Simulation summary

CdSiN2 (R-3m) (same cell size and shape as CdCN2) was studied in WC, where its DOS within ~0.2 eV of E_F equals 0.172 states/eV per atom and its average Fermi velocity equals 3.029 10⁵ m/s.
Within r²SCAN, In3Ga2AsSb4 (R3m) is found to have a DOS within ~0.2 eV of E_F of 0.026 states/eV per atom.
HfGa2Al (I4/mmm) (same cell size and shape as TaGa2Al) was studied in GGA-PBEsol, where its DOS within ~0.2 eV of E_F equals 0.272 states/eV per atom, its average Fermi velocity equals 7.214 10⁵ m/s, its polarization-averaged intraband plasma energy equals 5.223 eV, its ħω_p,ab equals 5.297 eV, its intraband plasma frequency ω_p (E ∥ c) equals 5.073 eV and its (ρλ)_avg over directions equals 14.58 10⁻¹⁶ Ω m².
Within HSE, ScZr2MgN (P4/mmm) ((001)-plane biaxial strain: +1.6%) is found to have a DOS within ~0.2 eV of E_F of 0.371 states/eV per atom, a ΔE vs. the undeformed cell of 8.322 meV per atom and a mean in-plane stress σ_∥ (positive = tensile) of 4.367 GPa.
PdRh2 (P-3m1) was studied in HSE, where its DOS within ~0.2 eV of E_F equals 1.105 states/eV per atom and its average Fermi velocity equals 4.509 10⁵ m/s.
Within rev-vdW-DF2, Sc3RuAg2 (P4/mmm) (uniaxial strain ε = +1% along [001]) is found to have a DOS within ~0.2 eV of E_F of 0.725 states/eV per atom, a ΔE vs. the undeformed cell of 0.464 meV per atom and a uniaxial stress (tension positive) of 0.739 GPa.
CoMn7 (Fm-3m) (on the lattice of CoNi7) was studied in PBEsol+SOC, where its DOS within ~0.2 eV of E_F equals 1.453 states/eV per atom and its highest spin magnetic moment among all atomic sites equals 0.001 μB.
Within r²SCAN, Li2IrGa (F-43m) is found to have a DOS within ~0.2 eV of E_F of 0.274 states/eV per atom, an average Fermi velocity of 8.724 10⁵ m/s, a polarization-averaged intraband plasma energy of 6.677 eV and a (ρλ)_avg over directions of 10.24 10⁻¹⁶ Ω m².